Computed values

At the SCAN+rVV10 level, hexagonal Ti₅V [P6̄2m, #189] (remark: doubtful: it includes the strain energy of another functional's geometry) shows a heat of formation of 0.1 eV/atom. According to r²SCAN, orthorhombic TiAg₂ [Cmcm, #63] (remark: not the ground state) has a heat of formation of 0.0 eV/atom. At the BEEF-vdW level, tetragonal ordered TiPdZnIn₀.₅Al₀.₅ [P4̄m2, #115] shows a heat of formation of -0.4 eV/atom. According to LDA, tetragonal SrRuCoAs₂ [I4̄m2, #119] has a heat of formation of -0.7 eV/atom. At the PBEsol+D3(BJ) level, trigonal CaZn₃SSe₃ [P3m1, #156] (remark: doubtful: it includes the strain energy of another functional's geometry) shows a heat of formation of -0.9 eV/atom. According to r²SCAN, cubic Ba₂NiSeO₆ [Fm3̄m, #225] (remark: not the ground state) has a heat of formation of -1.9 eV/atom. According to r²SCAN, rhombohedral Cs₃SbTe₃ [R3m, #160] has a heat of formation of -1.0 eV/atom. At the SevenNet-0 (machine-learned potential) level, tetragonal Cs₄OBrI [I4mm, #107] shows a heat of formation of -1.5 eV/atom.